Formula & Case & Method & Remark & O-H stretching frequency in the harmonic approximation [1/cm] & d(O–H) [Å] & QTAIM charge of H [e] \\
\hline
interstitial hydrogen in amorphous InGaZnO$_4$ quenched at 3 K/ps & charge -1, as a hydroxyl whose O is bonded to Zn at 2.00 Å, In at 2.08 Å, with the next O 2.08 Å from H & DFT (r2SCAN) & a learned potential made the glass; this method's wavenumbers just missed their lab check & 3668 & 0.967 & 0.56 \\